Simulation summary

- amorphous SiO₂ with 4.1 OH groups/nm², intact adsorbed BuSH, adsorbate coverage of 0.69 per nm²: r2SCAN on r2SCAN+rVV10 geometries (remark: one small patch, and a learned potential made the glass; the surface is metastable, as it has a lower form) vacuum level (VL) shift due to the adsorbate, referenced to the adsorbate-free surface -0.16 eV
- bare MgO(100), surface Mg atom (bonded to 5 O, and to Cl of the adsorbate; 0.1 Å above the adsorbate-free surface's top heavy atom; one of 4 alike) beside intact adsorbed ZrCl4, coverage 0.71 per nm²: PBEsol ΔSCF on r2SCAN+rVV10 geometries (remark: its lab check passed, but had no case like this; a bond of the surface opens) XPS chemical shift of Mg 2p3/2 from the substrate component 0.87 eV
- amorphous Al₂O₃ film with TiN(001) top and bottom electrodes, Al atom (bonded to 4 O at 1.86 to 1.99 Å and 1 N at 1.92 Å; 2.1 Å into the amorphous Al2O3 from the electrode's outer plane) in a stack: r2SCAN ΔSCF (remark: atoms' shifts narrowly missed their lab check; one small model of the interface; the stack has a lower, rebuilt form; the oxide's binding energies are probably too high) Al 2p core-electron binding energy (CEBE) from the Fermi level, with one-line calibration to experiment 75.90 eV
- H interstitial close to the Si(001)/Si₄O₅N₂ interface, 4.3 Å into the amorphous Si4O5N2 from interface 1, bonded to 1 N at charge +1, bonded to 1 Si at charge -1, Fermi level at the VBM of Si, against H2 molecules: HSE06 (remark: one site in one model; not checked against measurements) formation energy of the defect with charge q = +1 0.62 eV, formation energy of the defect with charge q = 0 2.36 eV, formation energy of the defect with charge q = -1 1.93 eV
- H interstitial near where pseudomorphic Al₀.₂₅Ga₀.₇₅N meets the (0001) face of GaN, 5.0 Å into the Al0.25Ga0.75N from interface 1, the Ga face, (0001), of GaN against Al0.25Ga0.75N, bonded to 1 Ga + 1 N at charge +1, bonded to 1 Al + 2 Ga at charge -1: r2SCAN (remark: one site in one model; one charge is only metastable; the same calculation in HSE06 missed its lab check) Fermi level position above the GaN VBM where the stable charge state changes between +1 and 0 3.00 eV
- Si(100)-(2×1) with one H on each dimer atom and adsorbed AlCl₃, associative (non-dissociative) adsorption at 0.85 nm⁻²: r2SCAN+rVV10 (remark: not checked against measurements) Ead referenced to 0.5 Al₂Cl₆ -0.02 eV
- Mg/W co-substituted anatase TiO₂ with 1 Mg and 1 W on the Ti sublattice per 8 f.u., energetically most favorable arrangement found, stress-free (P4̄2m), referred to the ideal anatase cell with a ≤ b: r2SCAN+rVV10 (remark: this method missed its lab check) soft-mode wavenumber along a 215 1/cm, soft phonon frequency for polarization along b 215 1/cm, soft TO mode frequency for E ∥ c 351 1/cm, relative contribution of the soft mode to the lattice dielectric constant along a 0.27, ratio of the soft-mode dielectric strength to the ionic permittivity along b 0.27, proportion of the ionic dielectric response along c arising from the soft phonon 0.88
- interstitially incorporated C close to where the SiO₂ film meets the 4H-SiC(11̄00) substrate, 3.9 Å into the 4H-SiC from interface 1, bonded to 1 C + 2 Si at charge +2, bonded to 1 C + 3 Si at charge -2: HSE06 (remark: one site in one model; this method missed its lab check) Fermi contact term of the C1̄3 hyperfine interaction on the highest-spin-density atom, charge state +1 21.8 MHz
- isolated neutral H–Ar diatomic system, lowest-energy electronic solution found, classical scattering integral over the repulsive part of the pair potential, Ar impact on H at rest, energy as E_lab: scalar-relativistic r2SCAN (remark: not checked against measurements) Sn(E = 4063 eV) 155 eV Å², Sn(E = 12189 eV) 191 eV Å², Sn(E = 40631 eV) 176 eV Å², Sn(E = 121893 eV) 137 eV Å²
- zinc-blende-type GaN alloyed with Zn and Ta at cation fractions of 8.33% and 4.17%, respectively, fully relaxed Ga₄₂Zn₄Ta₂N₄₈ supercell, one special quasi-random structure: r2SCAN+rVV10 crystal volume per cation-sublattice site 23.00 Å^3
- gaseous OiPr, name: isopropoxyl radical: binary-encounter-Bethe (BEB) theory on Hartree-Fock orbitals with an ωB97M-V threshold (remark: not checked against measurements) peak position of the electron-impact ionization cross section 84 eV
- amorphous gallium zinc oxide with an atomic Ga:Zn ratio of 1:5, Zn atom (bonded to 4 O; 2.60 Å from the defect) at interstitial H (charge +1; as a hydroxyl; nearest metals Zn at 2.6 Å, Zn at 2.7 Å, Zn at 2.8 Å, Zn at 3.0 Å and Zn at 3.0 Å): LAK on r2SCAN geometries (remark: such values missed their lab check; a learned potential made the glass; includes a lasting rearrangement of the glass) electric quadrupole interaction constant C_Q(⁶⁷Zn) -22.8 MHz
- gaseous AlMe2(nBu), name: butyldimethylaluminium: binary-encounter-Bethe (BEB) theory on Hartree-Fock orbitals with an ωB97M-V threshold (remark: not checked against measurements) total ionization cross section at an incident electron energy of 10 eV 0.169 Å², total ionization cross section at an incident electron energy of 12 eV 0.728 Å², total ionization cross section at an incident electron energy of 15 eV 2.46 Å², total ionization cross section at an incident electron energy of 20 eV 7.10 Å², total ionization cross section at an incident electron energy of 30 eV 13.7 Å², total ionization cross section at an incident electron energy of 50 eV 18.9 Å²
- *Ti(NH₂)Cl₃ → *Ti(NH₂)Cl₂ + *Cl on the N/Ti-terminated TiN(100) facet: harmonic transition-state theory on optB88-vdW//rev-vdW-DF2 (remark: the same calculation in rev-vdW-DF2 missed its lab check on barriers) log10(k1/s⁻¹), forward step, T = 200 °C 1.2, log10(k1/s⁻¹), forward step, T = 300 °C 3.4, log10(k1/s⁻¹), forward step, T = 400 °C 4.8, log10 of the reverse reaction rate per site in s⁻¹ at unit coverages and 300 °C 10.9
- β-Si₃N₄ (space group P6₃/m), phosphorus–titanium defect pair (P_Si–Ti_Si), C1-symmetric defect with net charge +1: RPBE at r2SCAN's lattice interatomic distance d_P–N from the defect P, averaged over 4 adjacent N atoms 1.653 Å
- the gas-phase ligand exchange Ti(N(CH3)2)4 + AlH3 → TiH(N(CH3)2)3 + AlH2(N(CH3)2): collision-limit rate theory on ωB97M-V//ωB97X-D3(BJ) (remark: not checked against measurements; no saddle was found, and the real rate may be far lower; the pair may be trapped as a complex) upper limit to log₁₀ k at 100 °C (high-pressure limit, k in cm³ molecule⁻¹ s⁻¹) -9.4, upper limit to log₁₀ k at 200 °C (high-pressure limit, k in cm³ molecule⁻¹ s⁻¹) -9.3, upper limit to log₁₀ k at 300 °C (high-pressure limit, k in cm³ molecule⁻¹ s⁻¹) -9.3, upper limit to log₁₀ k at 400 °C (high-pressure limit, k in cm³ molecule⁻¹ s⁻¹) -9.3